Computed values

4H-SiC, Si–Al complex (Si_C–Al_Si), on the quasi-cubic site of C and the quasi-cubic site of Si, net spin 0 μB at charge +1 and 1 μB at charge 0 by HISS (remark: such barriers missed their lab check, and real ones can be far lower) → non-radiative electron-capture barrier by Marcus theory, starting from charge state +1 2.37 eV, classical hole capture barrier at charge 0 from the configuration coordinate diagram 0.08 eV, ΔEb for h⁺ capture (Marcus), initial charge state 0 0.05 eV
wurtzite GaN (space group P63mc), B on Ga's site next to Ca on Ga's site, net spin 1 μB at charge 0 and 0 μB at charge -1 by r²SCAN (remark: from an extrapolated curve; such barriers missed their lab check, and real ones can be far lower) → non-radiative electron-capture barrier by Marcus theory, starting from charge state 0 0.68 eV, classical hole capture barrier at charge -1 from the configuration coordinate diagram 0.00 eV, ΔEb for h⁺ capture (Marcus), initial charge state -1 0.00 eV